Computed values

formula & symmetry & case & functional & result \\
\hline
LiLuSe2 & R-3m & - & HISS & calculated E$_{gap}$ 2.87 eV \\
AgPt$_{9}$V$_{2}$ & No. 123 & Au atom occupying a Pt lattice site (Au$_\text{Pt}$) (site 1 of 4), 1 in 18 & r2SCAN+rVV10 & energy of substitution 0.04 eV \\
AgPd$_{4}$Sr & No. 216 & neutral Ag vacancy (V$_\text{Ag}$), 24-atom cell & OFR2 & density of states within about 0.4 eV of the Fermi energy 0.600 states/eV per atom \\
(11-20) KClF$_{2}$ surface & No. 166 & 8.6 Å film & PET-MAD-S 1.6+D3(BJ) (machine-learned potential) & surface energy 0.23 J/m^2 \\